Q: What does SevenNet-l3i5 (machine-learned potential) give for Ca$_{3}$Cu$_{2}$O$_{4}$Cl$_{2}$(101) surface in I4/mmm, tetragonal (11.5 Å film)?
A: The surface energy per unit area is 0.75 J/m^2.

Task: estimate the PET-MAD-S 1.6 (machine-learned potential) result for the (100) surface of Si5C3Ge2 in C2 (11.4 Å film) (remark: doubtful: the cells may differ in a second way, such as a distortion that only some of them made, so their differences needn't come from the stated change).
Answer: surface energy per unit area 1.73 J/m^2